Ag₃InO₈P₂ in C2/m, n-type conduction by HSE06 + SOC -> thermopower S with 1e+18 carriers/cm³ at 300 K -386 μV/K, thermopower S with 1e+19 carriers/cm³ at 300 K -197 μV/K, thermopower S with 1e+20 carriers/cm³ at 300 K -61 μV/K